Computed values

orthorhombic AgPdSc (Cmcm), [010]–[100] shear strain: +1.5%; DFT-PBEsol; density of states N(E) averaged over approximately EF ± 0.2 eV 0.484 states/eV per atom; energy difference ΔE with respect to the unstrained lattice 0.754 meV per atom; shear stress 0.952 GPa
orthorhombic Al4RhRu3 (Cmmm); BEEF-vdW; density of states N(E) averaged over approximately EF ± 0.2 eV 0.687 states/eV per atom
cubic Al3Pt (Pm-3m); HSEsol; density of states N(E) averaged over approximately EF ± 0.2 eV 0.360 states/eV per atom; average vF 7.861 10⁵ m/s
WC-type TeZr; DFT-PBEsol; density of states N(E) averaged over approximately EF ± 0.2 eV 0.142 states/eV per atom; Hill-averaged shear modulus GH 62.80 GPa; Young's modulus (Voigt–Reuss–Hill average) 157.2 GPa; single-crystal elastic constant C11 144.4 GPa; single-crystal elastic constant C12 63.03 GPa; single-crystal elastic constant C13 89.39 GPa